| Formula | Space group | System | Functional | Remark | Result |
|---|---|---|---|---|---|
| GaN (gallium nitride) | - | manganese–phosphorus defect pair (Mn(Ga)–P(N)), charge +2, spin 1, about C3v symmetry, nucleus: P with 1 Mn at 2.16 Å and 3 Ga at 2.27 Å, part of the defect, 2.16 Å from the atom with the most spin | HSE | the isotropic part lacks core polarization | isotropic ³¹P hyperfine coupling a -44.3 MHz; axial ³¹P hyperfine coupling b (A∥ = a + 2b) -24.6 MHz |
| TaN (tantalum nitride) | P-6m2 | freestanding (0001) thin film (t = 1.3 nm), 9 atomic layers, both faces Ta-terminated, with 6.7 H atoms/nm² adsorbed in an ordered layer on the top face | RPBE on rescaled r²SCAN geometries | this method missed its lab check on elements' work functions | work function (mean of the top and bottom faces) 4.77 eV |
| Si0.75Ge0.25(001) channel strained to Si with HfO2/SiO2 as gate dielectric | - | Si atom (bonded to 3 Si at 2.30 to 2.33 Å; 2.6 Å from the defect's centre; 4.6 Å into the Si0.75Ge0.25 from the Si0.75Ge0.25/SiO2 interface at the channel's upper face) at C on Si's site with added H (charge -1; 3.0 Å into the Si0.75Ge0.25 from the Si0.75Ge0.25/SiO2 interface at the channel's upper face) in a stack | r²SCAN ΔSCF on HSE06 geometries | atoms' shifts narrowly missed their lab check; one small model of the interface; the alloy is an ordered stand-in; the frozen core made Si's shifts 12% too large in test molecules | core-level Si 2p binding-energy shift (relative to the same atom without the defect) -1.56 eV |
| transition state for diffusion of O into the Si-terminated C49-TiSi2(021) surface | - | axes a < c < b, the most weakly bound atom of an adsorbed layer of 9.8 O atoms/nm² (8 per cell), with the others left on the surface, between its most stable site on the surface and that up to 2.37 Å deep | rev-vdW-DF2 | the real surface would probably be partly covered by its own adatoms; the layer reconstructs the surface, and other reconstructions may be lower; the highest saddle may be that of a move along the surface | vibrational frequency of O in the fixed host (lower of two modes across the path) 424 cm⁻¹; vibrational frequency of O in the fixed host (higher of two modes across the path) 609 cm⁻¹ |